formula	space group	system	functional	remark	result
GeSb₂Te₄	-	2D slab	SCAN	doubtful	electron affinity 4.17 eV
monoclinic TiMo₂SnSe₈	C2/m, No. 12	-3% [001] uniaxial strain	GFN1-xTB (tight binding)	doubtful: it relaxed to a cell whose proportions differ from the given one's by over 8%	density of states within about 0.4 eV of the Fermi level 0.842 states/eV per atom; energy relative to the unstrained cell 2.496 meV/atom; uniaxial stress, positive in tension -1.283 GPa
monoclinic In₂GaBN₄	Pm, No. 6	-	DFT (LDA)	doubtful: it includes the strain energy of another functional's geometry	formation energy -0.33 eV per atom
orthorhombic Hf₂Ni₃Si₄	Cmce, No. 64	under biaxial strain of +3% in the (001) plane, other dimensions fixed	PW91	-	density of states within about 0.4 eV of the Fermi level 0.439 states/eV per atom
orthorhombic MgPbZr₂S₆	Pmm2, No. 25	ε_biax = +0.5% in the (100) plane	PET-OMAD-S (machine-learned potential)	-	energy relative to the unstrained cell 0.212 meV/atom; mean in-plane stress, positive in tension 0.283 GPa
orthorhombic SiPCl	Ima2, No. 46	-	PBE+D3(BJ)	-	static dielectric constant 25.4
In5Ga3Se8	P3m1	-	r²SCAN+D3(BJ)	-	formation energy -0.64 eV per atom
tetragonal Zn₃SSe₂	I4̄m2, No. 119	-2% [001] uniaxial strain	Stillinger-Weber (force field)	without LO-TO splitting	highest zone-center phonon frequency 437 cm⁻¹
trigonal AuYO₂	P3m1, No. 156	-	DFT-PBE	-	formation energy -1.64 eV per atom
In2Al4N5Sb	P3m1	+2% biaxial strain in the (0001) plane, other dimensions held	DFT (LDA)	-	density of states within about 0.4 eV of the Fermi level 0.124 states/eV per atom; energy relative to the unstrained cell 11.49 meV/atom; mean in-plane stress, positive in tension 6.253 GPa
rhombohedral Al₃Ga₄As₇	R3m, No. 160	-	GFN1-xTB (tight binding)	-	shear modulus (Hill average) 28.73 GPa; Young's modulus (Hill average) 74.34 GPa
monoclinic Pt₂PdNiSi₄	Pm, No. 6	+2.4% shear, axes [100] and [010]	DFT-PBEsol	-	density of states within about 0.2 eV of the Fermi level 0.260 states/eV per atom; energy relative to the unstrained cell 2.043 meV/atom; shear stress 1.968 GPa